Calculated properties

At the optB88-vdW level, Cd2ZnSb2 (space group P3m1) shows a volume of 26.1 Å³ per atom.

At the r2SCAN level, BaPdBN (space group P4/nmm, tetragonal) shows an energy of formation of -0.91 eV per atom.

At the PBEsol level, NbMnIn (space group P63/mmc) shows a bulk modulus of 127 GPa.

According to r2SCAN, Ca2Ga2O5 (space group Ima2) has a volume of 12.2 Å³ per atom.

At the SCAN+rVV10 level, In$_4$BN$_2$As$_3$ (space group R3m, rhombohedral) (remark: doubtful: it includes the strain energy of another functional's geometry) shows an energy of formation of 0.02 eV per atom.

At the r2SCAN+D3(BJ) level, C$_{16}$H$_{24}$Cl$_4$CuN$_2$ (space group C2, monoclinic) shows an energy of formation of -0.27 eV per atom.

At the r2SCAN level, ZrPd$_5$Ga (space group P4/mmm, tetragonal) (under uniaxial strain of -2% in the [001] direction) shows a calculated band gap of 0.00 eV.

According to PBEsol+D3(BJ)+SOC, SrCaAu2Ga2 (space group P-3m1) (remark: doubtful: the k-mesh, or the interpolation on it, may be too coarse) has a density of states within about 0.2 eV of the Fermi level of 0.572 states/eV per atom.